SnGe2SiO8 [Pm] / BLYP / conduction-band effective mass 0.27 m_e
HfVSe4 [C2/m] / DFT-HSE06 / largest atomic spin magnetic moment 1.664 μB
MnSb (manganese monoantimonide) [P63/mmc], (11-20) face, 6.0 Å thick layer / PET-OMat-S (machine-learned potential) / E_surf 0.93 J/m^2
PbHgTe2 [R3m] / optB86b-vdW / calculated bandgap energy 0.39 eV